Calculated properties

magnesium cadmium zinc sulfide (Mg3CdZn2S6) [P3m1, no. 156] by TM → calculated minimum direct band gap 2.015 eV
lanthanum lead tin oxide (La2PbSnO6) [R-3, no. 148] by TM → hole conductivity effective mass (directional harmonic mean) 1.761 mₑ
zinc tin phosphide [P-4m2, no. 115], +1.6% (001) biaxial strain by HSE06 → calculated minimum direct band gap 1.256 eV [expt.: ZnSnP2 (chalcopyrite, I-42d): band gap = 1.45 eV (300 K, direct, undoped)]
kesterite Cu2ZnSnSe4 [I-4], at 3 GPa by PBEsol → lowest q = 0 optical phonon frequency ν_opt (minus sign if imaginary) 52.55 cm-1, orientation-averaged phonon thermal conductivity at room temperature 7.147 W/mK, lattice thermal conductivity perpendicular to the c axis at room temperature 7.132 W/mK, c-axis component of the lattice thermal conductivity tensor at room temperature 7.177 W/mK, isotropic average of the lattice thermal conductivity tensor at room temperature in the absence of isotopic disorder 7.289 W/mK [expt.: Cu2ZnSnSe4 (I-4) at ambient pressure: thermal conductivity = 3.2 W/(m K)]
vanadium lead oxide (VPbO2) [R-3m, no. 166], +3% strain applied along the [1-100] axis by PBEsol → mean atomic volume 14 Å³ per atom
Ta-W-Ru compound Ta3W4Ru [Pmm2, no. 25] by PBEsol → mean atomic volume 16 Å³ per atom
La2Co2NiPtAs4 [C222, no. 21] by MACE-MPA-0 (machine-learned potential) → mean atomic volume 18 Å³ per atom
Mn-Al compound MnAl2 [P4/mmm, no. 123] by PET-OMat-S (machine-learned potential) → E_f -0.2 eV per atom